crystal, symmetry, method, average distance from the Ta site to its 3 nearest neighbors [angstrom]
Ti2Ta4N3, "Cm, monoclinic", r2SCAN, 2.148